Calculated properties

Y₂AgCuO₄ (yttrium silver copper oxide) [P-6m2], (10-10) face, AgO₂-terminated, with 2 Y beneath, from the bulk band edges
functional: DFT (r2SCAN)
ionization potential: 4.91 eV

YNi₆Si₄ (yttrium nickel silicide) [P-6m2], (10-10) face, terminated by 2 Ni, with Si beneath
functional: DFT (r2SCAN)
work function: 4.47 eV